Crystal & Symmetry & Case & Method & Remark & Result \\
\hline
Ni5AlIn2 & Cmmm, No. 65 & - & SCAN+rVV10 & - & electronic density of states near the Fermi level (within about 0.4 eV) 0.548 states/eV per atom \\
Ta4CuTe4Se4 & I-4m2, No. 119 & neutral copper self-interstitial, calculated in a cell of 26 atoms & DFT (PBEsol) & - & electronic density of states near the Fermi level (within about 0.4 eV) 0.503 states/eV per atom \\
TaWSSe3 & Cm & Sb substituting for Se (site 1 of 6), 1 in 12 & r2SCAN meta-GGA & - & electronic density of states near the Fermi level (within about 0.4 eV) 0.292 states/eV per atom \\
YNiAl3 & Pnma, No. 62 & - & rev-vdW-DF2 & - & electronic density of states near the Fermi level (within about 0.4 eV) 0.453 states/eV per atom \\
Np4SO3 & Pm-3m & Ta substituting for Np (next to 4 O and 2 S), 25% Ta & TASK & doubtful & electronic density of states near the Fermi level (within about 0.4 eV) 0.737 states/eV per atom; spin polarization near the Fermi level 67.49 % \\
Co4Ni2Pt3Cu & Cm, No. 8 & - & DFT (PBEsol) & - & electronic density of states near the Fermi level (within about 0.4 eV) 1.103 states/eV per atom; spin polarization near the Fermi level -55.79 %; largest atomic spin magnetic moment 1.858 μB; mixing enthalpy with respect to Cm Co4Ni5Cu and Cm Co4Pt5Cu -30.62 meV/atom \\
NbRh4Al5 & P4/mmm, No. 123 & hafnium on the niobium site, 1-in-4 replacement & r2SCAN meta-GGA & - & electronic density of states near the Fermi level (within about 0.4 eV) 0.314 states/eV per atom \\
Ti5MoCo4 & P4/mmm, No. 123 & neutral vacancy on the titanium sublattice (site 2 of 3), calculated in a cell of 40 atoms & DFT-LDA & - & electronic density of states near the Fermi level (within about 0.4 eV) 1.038 states/eV per atom \\
PtNi2CuAl4 & P4mm & Zn substituting for Al (next to 6 Al and 8 Ni), 1 in 16 & HSE06 hybrid DFT & - & electronic density of states near the Fermi level (within about 0.4 eV) 0.272 states/eV per atom \\
RhNi3Ge4 & Pm, No. 6 & neutral vacancy on the nickel sublattice (site 1 of 3), calculated in a cell of 32 atoms & r2SCAN+rVV10 & - & electronic density of states near the Fermi level (within about 0.4 eV) 0.319 states/eV per atom \\
Mn3FeCoPd2Ni & C2/m, No. 12 & - & BEEF-vdW & - & electronic density of states near the Fermi level (within about 0.4 eV) 0.764 states/eV per atom; spin polarization near the Fermi level -54.35 %; largest atomic spin magnetic moment 3.657 μB \\
Sc2Cu3Al & P63/mmc, No. 194 & neutral vacancy on the aluminum sublattice, calculated in a cell of 36 atoms & HSE06 hybrid DFT & doubtful: the average over energy may be far from the value at the Fermi level itself, and can even change the other way & electronic density of states near the Fermi level (within about 0.4 eV) 0.516 states/eV per atom \\
WCr3 & P4/mmm & - & r2SCAN+rVV10 & doubtful & electronic density of states near the Fermi level (within about 0.4 eV) 0.268 states/eV per atom; spin polarization near the Fermi level -20.18 %; largest atomic spin magnetic moment 2.527 μB \\
CaHfCu4Al2 & P-6m2 & Ti substituting for Hf, 1 in 4 & HSE06 hybrid DFT & - & electronic density of states near the Fermi level (within about 0.4 eV) 0.338 states/eV per atom \\
Au4Cu & I4/mmm, No. 139 & neutral vacancy on the gold sublattice (next to 8 Au and 4 Cu), calculated in a cell of 25 atoms & HSE06 hybrid DFT & - & electronic density of states near the Fermi level (within about 0.4 eV) 0.222 states/eV per atom \\
FePtNi2 & I4/mmm & neutral Pt vacancy, 32-atom cell & r2SCAN meta-GGA & - & electronic density of states near the Fermi level (within about 0.4 eV) 0.679 states/eV per atom; spin polarization near the Fermi level -58.75 %; total spin moment per cell 39.78 μB; largest atomic spin magnetic moment 3.321 μB \\
Cu2GeS3 & Imm2 & P substituting for S (next to 3 Cu and 1 Ge), 1 in 15 & r2SCAN meta-GGA & - & electronic density of states near the Fermi level (within about 0.4 eV) 0.196 states/eV per atom \\
WCoGe & P31m, No. 157 & antimony on the germanium site (9-fold site), 1-in-9 replacement & v2-sregTM & - & electronic density of states near the Fermi level (within about 0.4 eV) 0.833 states/eV per atom; spin polarization near the Fermi level -23.22 %; total spin moment per cell 10.21 μB; largest atomic spin magnetic moment 0.928 μB \\
Si2C & I-4m2, No. 119 & bismuth on the silicon site (next to 4 C), 1-in-20 replacement & TM & - & electronic density of states near the Fermi level (within about 0.4 eV) 0.215 states/eV per atom \\
CaZn11 & I41/amd, No. 141 & magnesium on the zinc site (site 1 of 3), 1-in-22 replacement & r2SCAN-L & - & electronic density of states near the Fermi level (within about 0.4 eV) 0.205 states/eV per atom \\
Sc5AsTe5 & C2/m, No. 12 & neutral tellurium on the scandium site (site 1 of 3), calculated in a cell of 33 atoms & DFT-LDA & - & electronic density of states near the Fermi level (within about 0.4 eV) 0.329 states/eV per atom \\
HfTi2In & P4/mmm, No. 123 & lead on the indium site, 1-in-8 replacement & HSE06 hybrid DFT & - & electronic density of states near the Fermi level (within about 0.4 eV) 0.816 states/eV per atom \\
WAs2 & C2/m & Ru substituting for W, 1 in 12 & HSE06 hybrid DFT & - & electronic density of states near the Fermi level (within about 0.4 eV) 0.277 states/eV per atom \\
WCo4Al & P-3m1, No. 164 & manganese on the cobalt site (site 2 of 3), 1-in-24 replacement & r2SCAN meta-GGA & - & electronic density of states near the Fermi level (within about 0.4 eV) 0.905 states/eV per atom; spin polarization near the Fermi level -38.63 %; total spin moment per cell 41.36 μB; largest atomic spin magnetic moment 2.699 μB \\
LaAuAs & P63/mmc, No. 194 & - & vdW-DF-cx & - & electronic density of states near the Fermi level (within about 0.4 eV) 0.650 states/eV per atom \\
Ni6AlTe2 & Cm, No. 8 & neutral aluminum self-interstitial, calculated in a cell of 36 atoms & HSE06 hybrid DFT & doubtful: a label or description may not fit the structure that was computed & electronic density of states near the Fermi level (within about 0.4 eV) 0.364 states/eV per atom \\
Au5Cu3 & P4/mmm & - & DFT (PBEsol) & - & electronic density of states near the Fermi level (within about 0.4 eV) 0.301 states/eV per atom \\
Ba3AgSb2O9 & P-3m1, No. 164 & neutral silver on the antimony site, calculated in a cell of 45 atoms & DFT-LDA & doubtful: a missing or small moment may come from starting with too little spin, or none & electronic density of states near the Fermi level (within about 0.4 eV) 0.387 states/eV per atom \\
AlB2-type ZrB2 & P6/mmm, No. 191 & iron on the zirconium site, 1-in-8 replacement & HSE06 hybrid DFT & - & electronic density of states near the Fermi level (within about 0.4 eV) 0.103 states/eV per atom; spin polarization near the Fermi level -4.48 %; total spin moment per cell 4.256 μB; largest atomic spin magnetic moment 3.616 μB \\
TiCu4ZnAl2 & P4/mmm, No. 123 & neutral vacancy on the aluminum sublattice (next to 8 Cu and 4 Ti), calculated in a cell of 32 atoms & r2SCAN+D3(BJ)-ATM & - & electronic density of states near the Fermi level (within about 0.4 eV) 0.449 states/eV per atom \\
Ti3B2 & P4/mbm & Zr substituting for Ti (12-fold site), 1 in 18 & DFT-LDA & - & electronic density of states near the Fermi level (within about 0.4 eV) 0.958 states/eV per atom \\
Ti3In & P4/mmm, No. 123 & - & r2SCAN+rVV10+SOC & - & electronic density of states near the Fermi level (within about 0.4 eV) 1.281 states/eV per atom \\